First-principles data

Task: estimate the transition-state theory on r2SCAN+rVV10 result for the reaction HfI4 → HfI3* + I* at a full inhibitor layer of bis(dimethylamino)dimethylsilane (bound by SiMe2(NMe2)2 → SiC4H12N* + C2H6N*; 1.3 per nm²) on clean W(110) (cell footprint 1.48 nm², gas pressure set to 10 Pa) (remark: not checked against measurements; from a constrained structure, not a true saddle; the inhibitors move aside, over an unknown barrier; the rate leaves out the wait in a deeper state, so may be far too fast; the top may be a constrained point on the way into the layer; with estimated vibrations).
Answer: log₁₀ of the net reaction rate per surface site (s⁻¹) at 150 °C, side reactions ignored -7.0, log₁₀ of the net reaction rate per surface site (s⁻¹) at 250 °C, side reactions ignored -5.8 and log₁₀ of the net reaction rate per surface site (s⁻¹) at 350 °C, side reactions ignored -5.0

Task: estimate the transition-state theory on rev-vdW-DF2//r2SCAN+rVV10 result for the reaction O-H* + SiMe3(NMe2) → O-SiMe3* + HNMe2 (SiMe3(NMe2) = (dimethylamino)trimethylsilane) on a-WO3 with 4.1 OH/nm² (W native oxide model) (cell footprint 1.46 nm², gas pressure set to 10 Pa) (remark: this method missed its lab check on sticking probabilities; a higher saddle may lie on the way; a lower path may exist; no saddle was found; one patch of a glass that a learned potential made; with estimated vibrations).
Answer: log₁₀ of the net reaction rate per surface site (s⁻¹) at 150 °C, side reactions ignored 4.3, log₁₀ of the net reaction rate per surface site (s⁻¹) at 250 °C, side reactions ignored 4.0, log₁₀ of the net reaction rate per surface site (s⁻¹) at 350 °C, side reactions ignored 3.4 and log₁₀ of the net reaction rate per surface site (s⁻¹) at 450 °C, side reactions ignored 2.9

Task: estimate the transition-state theory on optB88-vdW//r2SCAN+rVV10 result for the reaction O-H* + Zr(NMe2)4 → O-Zr(NMe2)3* + HNMe2 (Zr(NMe2)4 = tetrakis(dimethylamido)zirconium) at a full inhibitor layer of bis(dimethylamino)dimethylsilane (bound by SiMe2(NMe2)2 + H* → SiC4H12N* + C2H7N; 2.1 per nm²), less one molecule per cell, on amorphous SiO2 with 4.1 OH/nm² (cell footprint 1.45 nm², gas pressure set to 10 Pa) (remark: not checked against measurements; an upper limit; one patch of a glass that a learned potential made; the reference layer relaxed to a lower form; the slab has a lower form; with estimated vibrations).
Answer: log₁₀ of the net reaction rate per surface site (s⁻¹) at 150 °C, side reactions ignored 4.2, log₁₀ of the net reaction rate per surface site (s⁻¹) at 250 °C, side reactions ignored 4.1 and log₁₀ of the net reaction rate per surface site (s⁻¹) at 350 °C, side reactions ignored 4.1

Task: estimate the transition-state theory on r2SCAN+rVV10 result for the reaction [C5H6O2]H* + Ti(NMe2)4 → [C5H6O2]Ti(NMe2)3* + HNMe2 (Ti(NMe2)4 = tetrakis(dimethylamido)titanium) at a full inhibitor layer of acetylacetone (enol) (bound by Hacac → C5H7O2* + ½ H2; 2.5 per nm²), less one molecule per cell, on bare Ru(0001) (1.57 nm² cell, gas at 10 Pa) (remark: not checked against measurements; with estimated vibrations).
Answer: log₁₀ of the net reaction rate per surface site (s⁻¹) at 150 °C, side reactions ignored 4.2, log₁₀ of the net reaction rate per surface site (s⁻¹) at 250 °C, side reactions ignored 3.8 and log₁₀ of the net reaction rate per surface site (s⁻¹) at 350 °C, side reactions ignored 2.3

Q: What does transition-state theory on rev-vdW-DF2//r2SCAN+rVV10 give for the reaction HfCl4 → HfCl3* + Cl* at a full inhibitor layer of hexafluoroacetylacetone (enol) (bound by Hhfac → C5HO2F6* + ½ H2; 2.7 per nm²), less one molecule per cell, on bare Cu(111) (1.48 nm² cell, gas at 10 Pa) (remark: not checked against measurements; the inhibitors move aside, over an unknown barrier; the product can fall back, so it assumes a further step that takes 1 s; with estimated vibrations)?
A: The log₁₀ of the net reaction rate per surface site (s⁻¹) at 150 °C, side reactions ignored is -6.9, the log₁₀ of the net reaction rate per surface site (s⁻¹) at 250 °C, side reactions ignored is -7.9 and the log₁₀ of the net reaction rate per surface site (s⁻¹) at 350 °C, side reactions ignored is -8.5.

Task: estimate the transition-state theory on optB88-vdW//r2SCAN+rVV10 result for the reaction [C2H3O2]* + TiCl4 → Cl* + [C2H3O2]TiCl3* at a full inhibitor layer of acetic acid (bound by AcOH + OH* → C2H3O2* + H2O; 4.1 per nm²), less one molecule per cell, on amorphous TiO2 with 4.1 OH/nm² (cell footprint 1.46 nm², gas pressure set to 10 Pa) (remark: not checked against measurements; one patch of a glass that a learned potential made; the product can fall back, so it assumes a further step that takes 1 s; with estimated vibrations).
Answer: log₁₀ of the net reaction rate per surface site (s⁻¹) at 150 °C, side reactions ignored -3.7, log₁₀ of the net reaction rate per surface site (s⁻¹) at 250 °C, side reactions ignored -5.3 and log₁₀ of the net reaction rate per surface site (s⁻¹) at 350 °C, side reactions ignored -6.6

Task: estimate the transition-state theory on optB88-vdW//r2SCAN+rVV10 result for the reaction [C4H9S]* + MoO2Cl2 → Cl* + [C4H9S]MoO2Cl at a full inhibitor layer of butanethiol (bound by BuSH → C4H9S* + ½ H2; 5.4 per nm²) on clean Pt(111) (cell footprint 1.67 nm², gas pressure set to 10 Pa) (remark: not checked against measurements; from a constrained structure, not a true saddle; the top may be a constrained point on the way into the layer; with estimated vibrations).
Answer: log₁₀ of the net reaction rate per surface site (s⁻¹) at 250 °C, side reactions ignored -14.6, log₁₀ of the net reaction rate per surface site (s⁻¹) at 400 °C, side reactions ignored -11.5 and log₁₀ of the net reaction rate per surface site (s⁻¹) at 550 °C, side reactions ignored -9.4

Task: estimate the transition-state theory on rev-vdW-DF2//r2SCAN+rVV10 result for the reaction HfCl4 → HfCl3* + Cl* at a full inhibitor layer of hexanethiol (bound by HexSH + OH* → C6H13S* + H2O; 4.2 per nm²), less one molecule per cell, on amorphous HfO2 with 6.7 OH/nm² (cell footprint 1.19 nm², gas pressure set to 10 Pa) (remark: not checked against measurements; an unconfirmed saddle; one patch of a glass that a learned potential made; the product can fall back, so it assumes a further step that takes 1 s; with estimated vibrations).
Answer: log₁₀ of the net reaction rate per surface site (s⁻¹) at 150 °C, side reactions ignored -9.2, log₁₀ of the net reaction rate per surface site (s⁻¹) at 250 °C, side reactions ignored -7.7 and log₁₀ of the net reaction rate per surface site (s⁻¹) at 350 °C, side reactions ignored -8.4

Q: What does transition-state theory on rev-vdW-DF2//r2SCAN+rVV10 give for the reaction N-H* + Ru(EtCp)(NC4H4) → N-Ru(EtCp)* + pyrrole (Ru(EtCp)(NC4H4) = (ethylcyclopentadienyl)(pyrrolyl)ruthenium) at a full inhibitor layer of acetylacetone (enol) (bound by Hacac + NH2* → C5H7O2* + NH3; 3.4 per nm²) on a-Si3N4 with an areal density of 4.3 per nm² for NH2 and 4.3 per nm² for NH (cell footprint 1.16 nm², gas pressure set to 10 Pa) (remark: not checked against measurements; from a constrained structure, not a true saddle; its edge-sharing tetrahedra may be unusually reactive; one patch of a glass that a learned potential made; the final products' energy is unknown; the slab has a lower form; with estimated vibrations)?
A: The log₁₀ of the net reaction rate per surface site (s⁻¹) at 150 °C, side reactions ignored is -64.1, the log₁₀ of the net reaction rate per surface site (s⁻¹) at 250 °C, side reactions ignored is -52.2 and the log₁₀ of the net reaction rate per surface site (s⁻¹) at 350 °C, side reactions ignored is -44.1.

Task: estimate the transition-state theory on rev-vdW-DF2//r2SCAN+rVV10 result for the reaction MoO2Cl2 → MoO2Cl* + Cl* at a full inhibitor layer of aniline (bound by aniline → C6H6N* + ½ H2; 4.5 per nm²), less one molecule per cell, on bare TiN(100) surface (cell footprint 1.78 nm², gas pressure set to 10 Pa) (remark: not checked against measurements; the product can fall back, so it assumes a further step that takes 1 s; with estimated vibrations).
Answer: log₁₀ of the net reaction rate per surface site (s⁻¹) at 250 °C, side reactions ignored -6.4, log₁₀ of the net reaction rate per surface site (s⁻¹) at 400 °C, side reactions ignored -4.8 and log₁₀ of the net reaction rate per surface site (s⁻¹) at 550 °C, side reactions ignored -3.7

Q: What does transition-state theory on rev-vdW-DF2//r2SCAN+rVV10 give for the reaction [C4H12NSi]* + Mo(cht)(CO)3 → [C4H12NSi]Mo(cht)(CO)2* + CO (Mo(cht)(CO)3 = tricarbonyl(cycloheptatriene)molybdenum) at a full inhibitor layer of bis(dimethylamino)dimethylsilane (bound by SiMe2(NMe2)2 + H* → SiC4H12N* + C2H7N; 1.8 per nm²), less one molecule per cell, on amorphous Al2O3 with 7.2 OH/nm² (cell footprint 1.11 nm², gas pressure set to 10 Pa) (remark: not checked against measurements; from a constrained structure, not a true saddle; one patch of a glass that a learned potential made; the constraint may raise the top; the slab has a lower form; with estimated vibrations)?
A: The log₁₀ of the net reaction rate per surface site (s⁻¹) at 150 °C, side reactions ignored is -13.8, the log₁₀ of the net reaction rate per surface site (s⁻¹) at 250 °C, side reactions ignored is -11.6 and the log₁₀ of the net reaction rate per surface site (s⁻¹) at 350 °C, side reactions ignored is -10.1.

Q: What does transition-state theory on r2SCAN+rVV10 give for the reaction Mo(PhEt)2 → C16H19Mo* + H* (by C-H scission; Mo(PhEt)2 = bis(ethylbenzene)molybdenum) at a full inhibitor layer of butylphosphonic acid (bound by BuPO3H2 → PC4H10O3* + ½ H2; 5.9 per nm²) on bare Mo(110) (1.54 nm² cell, gas at 10 Pa) (remark: not checked against measurements; from a constrained structure, not a true saddle; the final products' energy is unknown; the inhibitors move aside, over an unknown barrier; with estimated vibrations)?
A: The log₁₀ of the net reaction rate per surface site (s⁻¹) at 150 °C, side reactions ignored is -123.8, the log₁₀ of the net reaction rate per surface site (s⁻¹) at 250 °C, side reactions ignored is -100.6 and the log₁₀ of the net reaction rate per surface site (s⁻¹) at 350 °C, side reactions ignored is -84.7.